Task: estimate the DFT (r2SCAN) result for P incorporated on the O sublattice in magnesia (MgO) (charge state -1) (remark: such values missed their lab check, which had only other elements; the frozen core may make Mg's shifts 10 to 20% too large).
Answer: ΔE_B(Mg 2p) relative to the perfect crystal (initial state, mean of 6 atoms 2.3 Å from the defect centre) -0.74 eV